First-principles data

Formula	Space group	Case	Functional	Remark	Result
C17H17ClN2O3	P-1	H vacancy, site 2i at 0.14 0.57 0.31	r²SCAN+rVV10 with HSE06 band edges	further charges may be stable	E(1+/0) - E_VBM 0.38 eV; E_CBM - E(1+/0) 3.10 eV
stannite Cu2CdSnS4	I-42m	-	DFT-r2SCAN	-	enthalpy of formation -0.53 eV atom⁻¹
Ca2Zn3Ga4Ge	P-4m2, No. 115	(100)-oriented surface, outermost layer CaZn2Ga2, subsurface CaZnGa2Ge	DFT-r2SCAN	-	electron work function 3.91 eV
Cu6TaNbS8	P-4m2, No. 115	(001)-oriented surface, outermost layer half a layer of Cu, subsurface 4 S, from the bulk band edges	DFT-r2SCAN	-	VBM depth below vacuum 4.74 eV
Te4O9	R-3, No. 148	Te-site vacancy (V_Te), Wyckoff site 18f, x = 0.02, y = 0.28, z = 0.58	DFT-HSE06	further charges may be stable	E(0/2-) - E_VBM 2.04 eV; E_CBM - E(0/2-) 1.53 eV; E(2-/4-) - E_VBM 2.21 eV; E_CBM - E(2-/4-) 1.37 eV
Nb5Si3	P63/mcm	Nb and Si on each other's sites, charge: 0	DFT-r2SCAN	ends as another defect, in which an exchanged atom lies far from the site that it was given	formation energy of a close antisite pair 3.53 eV
AgMg2InTe4	I-42m	Te vacancy, in the growth that favours it most	r²SCAN+rVV10 with HSE06 band edges	-	E_form at the VBM (q = +2) 1.03 eV; E_form at the VBM (q = +1) 2.15 eV; E_form at the VBM (q = 0) 2.35 eV; E_form at the VBM (q = -1) 4.11 eV; E_form at the VBM (q = -2) 6.18 eV
SrCaYBiO6	P-1	(100) surface, ending in O over O and O, from the bulk band edges	DFT-r2SCAN	-	VBM depth below vacuum 6.14 eV
2H-MoS2	P63/mmc	interstitial Fe	DFT-HSE06	-	zero-phonon line (ZPL) for electron capture at q = +2 0.98 eV; dFC (electron capture, initial charge state +2) 0.09 eV; luminescence band maximum for radiative capture of an electron by the defect with charge +2 0.88 eV; spectral width of the emission at room temperature (e⁻ capture, initial q = +2) 0.17 eV
GeVTe6	C2/m	(20-1) surface, ending in Te over Te and Te, from the bulk band edges	DFT-HSE06	-	VBM depth below vacuum 4.80 eV
ordered W0.5Mo0.5S2	Cmm2, No. 35	Re atom occupying a W lattice site (Re_W)	r²SCAN+rVV10 with HSE06 band edges	further charges may be stable	emission linewidth at room temperature for hole capture by the -1 charge state 0.23 eV
Ca4PNSe	Cmcm	(010) surface, ending in Ca over Ca and PSe	DFT-r2SCAN	-	isotropic part of the surface stress tensor (positive for tension) 0.9 N/m
SrRu2SiP	I4mm, No. 107	(001)-oriented surface, outermost layer P, subsurface 2 Ru and, on the other side, outermost layer Sr, subsurface Si	DFT-r2SCAN	-	mean surface energy γ 1.03 J/m2; isotropic part of the mean tensile surface stress 0.1 N/m
Mg4RhIrGe2	P-6m2	(10-11) surface, ending in half a plane of Mg over Mg, MgGe and Ir	DFT-r2SCAN	-	electron work function 3.46 eV
Mn3Al2Si3	P-1, No. 2	(001)-oriented surface, outermost layer Mn, subsurface Al and Al and, on the other side, outermost layer Si, subsurface Mn	DFT-r2SCAN	-	mean surface energy γ 1.81 J/m2; isotropic part of the mean tensile surface stress 0.6 N/m
Rb2Gd4Cu4S9	C2/m	(001) surface, ending in S over Gd, from the bulk band edges	DFT-r2SCAN	-	conduction band minimum below the vacuum level 3.15 eV